rev-vdW-DF2 predicts that monoclinic PdSeBr [#12] has a CBM effective mass of 0.45 mₑ.
PBEsol gives YSc2AlN4 [Pmmm] an incompressibility of 204 GPa.
HSE06 predicts that SrY2S4 [P2/m] has a volume per atom of 27.0 Å3/atom.
r²SCAN predicts that tetragonal molybdenum monoboride [#141] ([001] axis strained uniaxially by -4.5%) has an average strain perpendicular to the loading direction of 1.227 %.
PET-OMat-S (machine-learned potential) gives rhombohedral sodium indium bismuth iodide (Na2InBiI6) [#146] a Voigt–Reuss–Hill shear modulus of 4.39 GPa, a polycrystalline Young's modulus (Hill) of 11.77 GPa, an elastic stiffness constant C11 of 17.34 GPa, an elastic stiffness constant C12 of 9.29 GPa, an elastic stiffness constant C13 of 9.81 GPa and an elastic stiffness constant C33 of 17.90 GPa.
PBEsol predicts that tetragonal Mn2Co4SiGe [#123] (biaxial ε∥ = +2%, (001) plane) has a magnetic moment of 1.25 μ_B/atom.
r²SCAN predicts that tetragonal Y-Fe-Au compound Y2FeAu [#123] (biaxial ε∥ = -0.75%, (001) plane) (remark: doubtful) has a magnetic moment of 0.48 μ_B/atom.
TM gives tetragonal Pd-Cu compound Pd5Cu [#123] a computed energy band gap of 0.00 eV.